Calculated properties

| Formula | Symmetry | Method | Remark | Result |
|---|---|---|---|---|
| C$_{8}$H$_{4}$N$_{2}$S$_{2}$ | P2$_{1}$/c | PET-OMAD-S+D3(BJ) (machine-learned potential) | - | softest optical mode frequency at q = 0 (negative if unstable) 32.17 cm^-1 |
| Al8PAs4Sb3 | R3m | r2SCAN | - | volume 24.9 Å³/atom |
| CoAg3 | Pm-3m | r2SCAN+rVV10 | doubtful: it includes the strain energy of another functional's geometry | formation enthalpy 0.26 eV/atom |
| Pb$_{6}$SiS$_{8}$ | F-43m | r2SCAN | - | calculated direct band gap 2.362 eV |